{"compound": "AlCu", "space_group": "P-1, #2", "system": "uniaxial [001] strain of +2%", "method": "DFT (r2SCAN)", "near-Fermi-level density of states (DOS, window half-width ≈ 0.2 eV) [states/eV per atom]": 0.207, "strain energy [meV atom⁻¹]": 3.464, "uniaxial stress σ (positive in tension) [GPa]": 3.949}
{"compound": "WPb2", "space_group": "P6_422, #181", "method": "DFT (PBE)", "near-Fermi-level density of states (DOS, window half-width ≈ 0.2 eV) [states/eV per atom]": 0.677}
{"compound": "TaNbW2", "space_group": "P2/m", "system": "+1% biaxial strain in the (001) plane", "method": "DFT (PBEsol)", "near-Fermi-level density of states (DOS, window half-width ≈ 0.2 eV) [states/eV per atom]": 0.688, "strain energy [meV atom⁻¹]": 3.314, "average in-plane stress (tensile positive) [GPa]": 3.503}
{"compound": "PbSi4C3Ge2", "space_group": "P3m1", "system": "on the lattice of SnSi4C3Ge2", "method": "GFN1-xTB (tight binding)", "near-Fermi-level density of states (DOS, window half-width ≈ 0.2 eV) [states/eV per atom]": 0.185}
{"compound": "AgCuAl2", "space_group": "Cm", "system": "-0.8% uniaxial strain along [001]", "method": "vdW-DF", "near-Fermi-level density of states (DOS, window half-width ≈ 0.2 eV) [states/eV per atom]": 0.331, "average Fermi velocity [10⁵ m/s]": 10.27}
{"compound": "perovskite Ti3AlC", "method": "rSCAN", "near-Fermi-level density of states (DOS, window half-width ≈ 0.2 eV) [states/eV per atom]": 0.568}
{"compound": "WZrSiGe", "space_group": "Pmm2, #25", "system": "using the WTiSiGe cell parameters", "method": "revTPSS", "near-Fermi-level density of states (DOS, window half-width ≈ 0.2 eV) [states/eV per atom]": 0.375}
{"compound": "NbWTe4", "system": "sheet, +1.5% uniaxial strain in its plane, at right angles to a shortest lattice vector", "method": "DFT (PBE)", "near-Fermi-level density of states (DOS, window half-width ≈ 0.2 eV) [states/eV per atom]": 0.674, "strain energy [meV atom⁻¹]": 2.164, "σ2D (uniaxial, tensile positive) [N/m]": 1.103}